Simulation summary

## amorphous InGaZnO4 quenched at 270 K/ps, O atom (bonded to 3 In and 1 Zn; 2.63 Å from the defect) at an O vacancy with one H 3.0 Å away (charge -1; as H on metal; the missing O was bonded to 1 In, 1 Ga and 1 Zn; the metals nearest to the vacant site are Zn at 1.6 Å, In at 2.0 Å, Ga at 2.5 Å, Zn at 3.1 Å and Zn at 3.5 Å)
HSE06 on r2SCAN geometries results
remark: such values missed their lab check; a learned potential made the glass; it may ionize in a larger cell; metals trap two of the electrons, and in HSE06 such forms are almost never as stable as charge +1; includes a lasting rearrangement of the glass
C_Q(¹⁷O): 2.43 MHz

## a-In–Ga–Zn–O with cation ratio In:Ga:Zn = 3:2:1, O atom (bonded to 3 In and 1 Ga; 3.96 Å from the defect) at an O vacancy (charge 0; the missing O was bonded to 3 In; nearest metals In at 1.9 Å, In at 1.9 Å, In at 2.5 Å, In at 3.0 Å and Ga at 3.4 Å)
DFT-r2SCAN results
remark: such values missed their lab check; a learned potential made the glass
C_Q(¹⁷O): 3.29 MHz
electric-field-gradient (EFG) asymmetry η: 0.32